When W3Nb [#65] is calculated with DFT (PBEsol), the bulk modulus B is 285 GPa.

When Nb2TaC3 [#155] is calculated with DFT (r2SCAN), the bulk modulus B is 287 GPa.

When VSiC2 [#156] is calculated with SevenNet-0 (machine-learned potential), the bulk modulus B is 193 GPa.

We ran PET-MAD-S 1.6 (machine-learned potential) on Nb3TaN4 [#44] and found that its bulk modulus B is 274 GPa.